Calculated properties

According to DFT (LDA), PdTaTiHf(110) in P4mm, #99 (11.4-Å-thick slab) (remark: doubtful: it includes the strain energy of another functional's geometry) has a surface energy of 2.5 J/m².

According to PET-OMat-S (machine-learned potential), SnGa4Mg2GeN8 in Amm2, #38 has an energy of formation of -0.4 eV per atom.

At the DFT-PBEsol level, a (110) film of YSc2Ni3 (about 9 Å thick, with Hf for the outermost Sc) shows a mean distance to the nearest neighbour of 2.545 Å, a height between the outermost atoms of 7.346 Å and a distance from a replaced site to the nearest atom of the rest of the film of 2.463 Å.

According to vdW-DF-C09, GaBa2Se(001) in Cmcm, #63 (9.0-Å-thick slab) has a density of states within about 0.2 eV of the Fermi level of 0.373 states/eV per atom.